DFT results

With HSE, we obtain for NbZrTa2N4 (space group Pmm2) (on the lattice of HfZrTa2N4) a density of states within about 0.2 eV of the Fermi energy of 0.267 states/eV per atom.

With r2SCAN-L, we obtain for NiCu₂Pt (space group P4/mmm, tetragonal) a density of states within about 0.2 eV of the Fermi energy of 1.179 states/eV per atom and an average band velocity magnitude at E_F of 2.807 10⁵ m/s.

With r2SCAN+SOC, we obtain for NbPt (space group Amm2, orthorhombic) (+1% uniaxial strain along [001]) a density of states within about 0.2 eV of the Fermi energy of 0.876 states/eV per atom.

Calculations on Pd₃Cu (space group I4/mmm, tetragonal) with r²SCAN (remark: doubtful: the average over energy may be far from the value at the Fermi level itself, and can even change the other way) yield a density of states within about 0.2 eV of the Fermi energy of 1.292 states/eV per atom.